Y on Al's site next to interstitial H in wurtzite AlN (space group P63mc) (charge 0, spin 1/2, about Cs symmetry, nucleus: Y with 1 H at 2.15 Å and 5 N at 2.16 to 2.90 Å, part of the defect, 2.15 Å from the atom with the most spin) was studied in DD-PBE0 on HSE06 geometries (remark: this charge is never the stable one), where its N↑ − N↓ in the atom's Voronoi cell equals 0.019 electrons.

the surface reaction BHF2_ads → BF2_ads + H_ads on single-crystal Pt(111) was studied in rev-vdW-DF2 (remark: not checked against measurements), where its reaction energy relative to isolated adsorbed species, without coadsorbate interactions equals -1.26 eV.